Relaxed structures from a DFT study of these cases:
- the reaction In* + NMe3(g) → In(NMe3)* at a top In atom (originally bonded to 3 O and 3 F) on fluorinated bixbyite In2O3(111), with 3.4 F per nm²
- the reaction In(NMe3)* + 3 F* → In vacancy + InF3(NMe3)(g) at a top In atom (originally bonded to 3 O and 3 F) on fluorinated bixbyite In2O3(111), with 3.4 F per nm²
- the reaction In* + 3 F* → In vacancy + InF3(g) at a top In atom (originally bonded to 3 O and 3 F) on fluorinated bixbyite In2O3(111), with 3.4 F per nm²
- the reaction In* + 3 F* + NMe3(g) → In vacancy + InF3(NMe3)(g) at a top In atom (originally bonded to 3 O and 3 F) on fluorinated bixbyite In2O3(111), with 3.4 F per nm²
- a top In atom (originally bonded to 3 O and 3 F) carrying 1 NMe3 on fluorinated bixbyite In2O3(111), with 3.4 F per nm²

They can include metastable forms and reference structures, such as a clean host or a free molecule. Learned potentials proposed many of the starting structures, and made any amorphous part.

A slab (C3F12H9In48NO66), relaxed in r2SCAN+rVV10 with the first 43 atoms held:
139
Lattice="14.3236 0 0 -7.1618 12.4046 0 0 0 27.5" pbc="T T F"
F 4.151 0.143 6.001
F 12.12 3.526 6
F 5.206 8.733 6
F -0.077 6.39 6.285
F 1.662 9.144 6.285
F -1.592 9.274 6.285
O 3.451 6.006 6.653
O -3.689 6.41 6.653
O 0.23 12.391 6.653
O 8.844 3.03 6.839
O 5.36 3.228 6.839
O 7.274 6.145 6.839
O 10.521 0.148 6.889
O 2.026 3.216 6.889
O 8.93 9.039 6.889
In -1.907 5.341 7.19
In 3.485 8.084 7.189
In -1.586 11.382 7.19
In 3.672 1.929 7.34
In 7.034 1.99 7.258
In 10.812 2.217 7.339
In 9.079 5.097 7.258
In 5.366 5.315 7.258
In 6.993 8.256 7.339
In -0.003 8.269 7.433
In 1.715 5.209 7.535
In -3.512 8.311 7.535
In 1.789 11.287 7.535
In 0.351 2.24 7.654
In -5.401 10.977 7.653
In 5.042 11.591 7.654
O 1.878 0.639 7.798
O 12.827 1.309 7.797
O 6.772 10.455 7.797
O -0.246 4.362 8.107
O 3.502 10.012 8.106
O -3.265 10.432 8.107
O 5.278 0.785 8.201
O 11.001 4.179 8.202
O 5.2 7.438 8.201
O -1.668 7.31 8.318
O 1.661 7.307 8.317
O -0.001 10.191 8.318
O 7.308 2.248 9.326
O 5.452 4.949 9.326
O 8.718 5.206 9.326
O 10.569 1.834 9.551
O 3.462 2.331 9.551
O 7.447 8.238 9.551
O 1.942 4.877 9.697
O -3.913 8.281 9.697
O 1.963 11.649 9.697
O 0.29 2.017 9.844
O -5.563 11.141 9.844
O 5.265 11.648 9.843
In 2.029 0.865 10.208
In 5.405 1.289 10.209
In 12.556 1.326 10.208
In 10.5 4.038 10.209
In 5.572 7.075 10.208
In 6.893 10.212 10.208
In -0.004 4.146 10.297
In -3.572 10.331 10.296
In 3.568 10.329 10.296
In 7.159 4.134 10.367
In 8.752 1.205 10.451
In 3.826 4.219 10.451
In 1.783 6.92 10.463
In 8.899 6.978 10.451
In -2.064 7.397 10.463
In 0.273 10.49 10.463
O -0.296 6.262 10.768
O 1.883 9.019 10.768
O -1.594 9.527 10.767
O -1.927 3.368 10.944
O 5.203 9.053 10.944
O -3.285 12.385 10.944
O 6.86 0.043 11.12
O 10.852 5.921 11.121
O 3.766 6.439 11.12
O 5.601 3.041 11.378
O 8.885 3.331 11.378
O 6.992 6.03 11.378
O 1.605 0.938 12.402
O 12.704 0.921 12.402
O 0.282 3.984 12.449
O -3.855 10.165 12.449
O 7.169 10.542 12.402
O 3.567 10.657 12.449
O 9.097 0.854 12.454
O 3.35 4.096 12.454
O 9.031 7.452 12.454
O 1.494 6.977 12.819
O -1.87 7.618 12.819
O 0.368 10.211 12.818
In -0.347 6.036 12.953
In 2.103 9.087 12.952
In -1.764 9.684 12.952
In -1.702 3.065 13.097
In 5.354 9.399 13.096
In -3.659 12.343 13.096
In 7.315 0.01 13.313
In 3.509 6.062 13.314
In 10.653 6.331 13.313
In 10.815 0.174 13.393
In 1.902 2.948 13.393
In 8.761 9.28 13.393
In 14.321 -0.001 13.498
In 8.953 2.955 13.458
In 5.241 3.17 13.458
In 7.284 6.277 13.458
O -2.009 5.053 13.756
O 3.786 8.14 13.756
O -1.785 11.615 13.756
O 7.049 2.113 13.884
O 8.964 5.049 13.884
O 5.465 5.24 13.883
O 3.669 1.853 14
O 10.879 2.252 14.001
O 6.929 8.297 14.001
F -0.002 2.182 14.315
F -5.275 11.31 14.315
F 5.268 11.314 14.317
F 2.184 4.752 14.633
F -4.141 8.134 14.633
F 1.949 11.921 14.632
N 14.322 -0.001 15.973
H 2.08 0.377 16.077
H 12.954 1.613 16.078
H 6.448 10.412 16.077
H 1.043 1.809 16.281
H -6.117 10.595 16.28
H 5.071 12.403 16.282
C 13.091 0.624 16.509
C 1.156 0.753 16.508
C 7.235 11.025 16.508
H 1.197 0.633 17.597
H 13.176 0.719 17.598
H 7.112 11.049 17.597

A slab (C3F12H9In48NO66), relaxed in r2SCAN+rVV10 with the first 43 atoms held:
139
Lattice="14.3236 0 0 -7.1618 12.4046 0 0 0 27.5" pbc="T T F"
F 4.151 0.143 6.001
F 12.12 3.526 6
F 5.206 8.733 6
F -0.077 6.39 6.285
F 1.662 9.144 6.285
F -1.592 9.274 6.285
O 3.451 6.006 6.653
O -3.689 6.41 6.653
O 0.23 12.391 6.653
O 8.844 3.03 6.839
O 5.36 3.228 6.839
O 7.274 6.145 6.839
O 10.521 0.148 6.889
O 2.026 3.216 6.889
O 8.93 9.039 6.889
In -1.907 5.341 7.19
In 3.485 8.084 7.189
In -1.586 11.382 7.19
In 3.672 1.929 7.34
In 7.034 1.99 7.258
In 10.812 2.217 7.339
In 9.079 5.097 7.258
In 5.366 5.315 7.258
In 6.993 8.256 7.339
In -0.003 8.269 7.433
In 1.715 5.209 7.535
In -3.512 8.311 7.535
In 1.789 11.287 7.535
In 0.351 2.24 7.654
In -5.401 10.977 7.653
In 5.042 11.591 7.654
O 1.878 0.639 7.798
O 12.827 1.309 7.797
O 6.772 10.455 7.797
O -0.246 4.362 8.107
O 3.502 10.012 8.106
O -3.265 10.432 8.107
O 5.278 0.785 8.201
O 11.001 4.179 8.202
O 5.2 7.438 8.201
O -1.668 7.31 8.318
O 1.661 7.307 8.317
O -0.001 10.191 8.318
O 7.308 2.248 9.326
O 5.452 4.949 9.326
O 8.718 5.206 9.326
O 10.569 1.834 9.551
O 3.462 2.331 9.551
O 7.447 8.238 9.551
O 1.942 4.877 9.697
O -3.913 8.281 9.697
O 1.963 11.649 9.697
O 0.29 2.017 9.844
O -5.563 11.141 9.844
O 5.265 11.648 9.843
In 2.029 0.865 10.208
In 5.405 1.289 10.209
In 12.556 1.326 10.208
In 10.5 4.038 10.209
In 5.572 7.075 10.208
In 6.893 10.212 10.208
In -0.004 4.146 10.297
In -3.572 10.332 10.296
In 3.568 10.329 10.296
In 7.159 4.134 10.367
In 8.752 1.205 10.451
In 3.826 4.219 10.451
In 1.783 6.92 10.463
In 8.899 6.978 10.451
In -2.064 7.397 10.463
In 0.273 10.49 10.463
O -0.296 6.261 10.768
O 1.883 9.019 10.768
O -1.595 9.527 10.768
O -1.927 3.369 10.944
O 5.203 9.053 10.944
O -3.285 12.385 10.944
O 6.86 0.043 11.12
O 10.852 5.921 11.121
O 3.765 6.439 11.12
O 5.601 3.041 11.378
O 8.885 3.331 11.378
O 6.992 6.03 11.378
O 1.605 0.938 12.402
O 12.703 0.921 12.402
O 0.281 3.984 12.449
O -3.855 10.166 12.449
O 7.169 10.542 12.402
O 3.566 10.657 12.449
O 9.097 0.854 12.454
O 3.35 4.096 12.454
O 9.031 7.452 12.454
O 1.494 6.977 12.819
O -1.87 7.618 12.819
O 0.368 10.211 12.818
In -0.347 6.036 12.953
In 2.103 9.087 12.952
In -1.764 9.684 12.952
In -1.702 3.065 13.097
In 5.354 9.399 13.096
In -3.659 12.343 13.096
In 7.315 0.009 13.313
In 3.509 6.062 13.314
In 10.653 6.331 13.313
In 10.815 0.174 13.393
In 1.902 2.948 13.393
In 8.761 9.28 13.393
In 14.321 -0.001 13.498
In 8.953 2.955 13.458
In 5.241 3.17 13.458
In 7.283 6.277 13.458
O -2.009 5.053 13.756
O 3.786 8.14 13.756
O -1.785 11.615 13.756
O 7.048 2.113 13.883
O 8.964 5.048 13.884
O 5.465 5.24 13.883
O 3.669 1.853 14
O 10.879 2.252 14.001
O 6.929 8.297 14
F -0.001 2.181 14.315
F -5.276 11.311 14.315
F 5.268 11.314 14.317
F 2.184 4.752 14.633
F -4.142 8.134 14.633
F 1.949 11.92 14.632
N 14.321 -0.001 15.975
H 2.079 0.377 16.077
H 12.955 1.614 16.08
H 6.445 10.413 16.08
H 12.232 0 16.282
H 1.043 1.809 16.28
H 8.204 10.594 16.281
C 13.091 0.625 16.51
C 1.155 0.753 16.508
C 7.234 11.025 16.509
H 1.196 0.634 17.597
H 13.174 0.719 17.599
H 7.112 11.05 17.598

A slab (C3F12H9In48NO66), relaxed in r2SCAN+rVV10 with the first 43 atoms held:
139
Lattice="14.3236 0 0 -7.1618 12.4046 0 0 0 27.5" pbc="T T F"
F 4.151 0.143 6.001
F 12.12 3.526 6
F 5.206 8.733 6
F -0.077 6.39 6.285
F 1.662 9.144 6.285
F -1.592 9.274 6.285
O 3.451 6.006 6.653
O -3.689 6.41 6.653
O 0.23 12.391 6.653
O 8.844 3.03 6.839
O 5.36 3.228 6.839
O 7.274 6.145 6.839
O 10.521 0.148 6.889
O 2.026 3.216 6.889
O 8.93 9.039 6.889
In -1.907 5.341 7.19
In 3.485 8.084 7.189
In -1.586 11.382 7.19
In 3.672 1.929 7.34
In 7.034 1.99 7.258
In 10.812 2.217 7.339
In 9.079 5.097 7.258
In 5.366 5.315 7.258
In 6.993 8.256 7.339
In -0.003 8.269 7.433
In 1.715 5.209 7.535
In -3.512 8.311 7.535
In 1.789 11.287 7.535
In 0.351 2.24 7.654
In -5.401 10.977 7.653
In 5.042 11.591 7.654
O 1.878 0.639 7.798
O 12.827 1.309 7.797
O 6.772 10.455 7.797
O -0.246 4.362 8.107
O 3.502 10.012 8.106
O -3.265 10.432 8.107
O 5.278 0.785 8.201
O 11.001 4.179 8.202
O 5.2 7.438 8.201
O -1.668 7.31 8.318
O 1.661 7.307 8.317
O -0.001 10.191 8.318
O 7.316 2.27 9.312
O 5.481 4.957 9.326
O 8.711 5.227 9.319
O 10.563 1.825 9.548
O 3.464 2.329 9.56
O 7.461 8.246 9.583
O 1.947 4.872 9.696
O -3.919 8.284 9.722
O 1.961 11.652 9.689
O 5.228 11.657 9.835
O 0.294 2.023 9.85
O -5.557 11.127 9.85
In 6.85 10.237 10.148
In 2.026 0.856 10.222
In 5.396 1.309 10.202
In 12.56 1.331 10.206
In 10.481 3.986 10.179
In 5.599 7.081 10.206
In -0.003 4.171 10.328
In -3.536 10.33 10.32
In 3.528 10.311 10.32
In 8.733 1.202 10.44
In 7.175 4.147 10.359
In 3.842 4.226 10.444
In 1.809 6.904 10.461
In 8.911 6.982 10.503
In -2.071 7.396 10.46
In 0.275 10.509 10.458
O -0.318 6.276 10.8
O 1.868 8.992 10.783
O -1.575 9.518 10.805
O -1.932 3.375 10.945
O 5.183 9.056 10.922
O -3.28 12.379 10.952
O 6.853 0.091 11.096
O 10.798 5.875 11.051
O 3.829 6.404 11.103
O 5.626 3.06 11.372
O 8.878 3.343 11.386
O 7.069 6.073 11.393
O 7.07 10.618 12.318
O 1.613 0.915 12.417
O 9.103 0.872 12.441
O 12.703 0.931 12.396
O 0.294 3.998 12.472
O 3.388 4.063 12.454
O -3.862 10.147 12.486
O 3.521 10.642 12.476
O 9.139 7.457 12.647
O 1.601 6.836 12.674
O -2.083 7.561 12.72
O 0.44 10.356 12.674
In -0.331 6.181 13.033
In 1.962 8.988 13.026
In -1.582 9.576 13.024
In -1.652 3.065 13.09
In 5.243 9.413 13.072
In 8.603 9.404 13.131
In -3.628 12.294 13.105
In 10.682 6.075 13.165
In 7.308 0.02 13.299
In 3.537 6.039 13.301
In 10.807 0.171 13.387
In 1.917 2.941 13.383
In 5.242 3.154 13.447
In 14.3 0.032 13.511
In 8.951 2.904 13.453
In 7.29 6.281 13.477
O -1.939 5.041 13.792
O 3.727 8.125 13.779
O -1.764 11.533 13.77
O 7.04 2.101 13.893
O 8.961 5.006 13.896
O 5.496 5.233 13.883
O 6.896 8.339 13.892
O 3.687 1.813 13.988
O 10.901 2.267 13.982
F -0.028 8.255 14.181
F 0.018 2.17 14.33
F -5.378 11.252 14.306
F 5.271 11.332 14.317
F 2.253 4.711 14.649
F 1.941 12.003 14.653
N 14.292 0.02 16.003
H 2.061 0.309 16.11
H 12.998 1.691 16.12
H 6.325 10.474 16.141
H 12.2 0.108 16.271
H 1.089 1.789 16.281
H 8.095 10.571 16.283
C 1.152 0.733 16.53
C 13.082 0.688 16.531
C 7.155 11.049 16.544
H 1.186 0.634 17.622
H 13.146 0.755 17.623
H 7.069 11.084 17.637

A molecule (C3F3H9InN), relaxed in r2SCAN+rVV10:
17
C3F3H9InN
In 0 1.811 0.965
F -1.327 1.393 2.341
F -0.555 2.937 -0.536
F 1.883 1.848 1.493
N 0 -0.17 -0.092
C 0.423 -1.205 0.87
C 0.945 -0.093 -1.222
C -1.368 -0.438 -0.575
H 1.421 -0.966 1.235
H 0.434 -2.188 0.389
H -0.272 -1.218 1.709
H 0.971 -1.047 -1.759
H 1.939 0.138 -0.84
H 0.627 0.699 -1.899
H -1.404 -1.401 -1.095
H -1.667 0.356 -1.258
H -2.049 -0.457 0.275
